NiAs<sub>2</sub> (nickel diarsenide) (space group Pnnm, no. 58) (at the lattice parameters of NiP<sub>2</sub>) was studied in GGA-PBEsol (remark: doubtful: two programs disagree under PBEsol), where its resistivity times mean free path, ρλ (mean over directions) equals 15.30 10⁻¹⁶ Ω m².
ZnAu<sub>2</sub>GeS<sub>4</sub> (space group I-42m, no. 121) was studied in vdW-DF-cx, where its calculated band gap equals 0.00 eV.
Cd<sub>4</sub>SSe<sub>2</sub>Te (space group I-42m, no. 121) was studied in WC (remark: doubtful: it includes the strain energy of another functional's geometry), where its formation energy equals -0.52 eV/atom.
TiAl<sub>2</sub>CaO<sub>6</sub> (space group R3, no. 146) was studied in r²SCAN (remark: without LO-TO splitting), where its highest zone-center phonon equals 768 cm-1.